{"compound": "Ca3AsSe", "space_group": "P3m1", "method": "r2SCAN meta-GGA", "formation energy from the elements [eV per atom]": -1.5}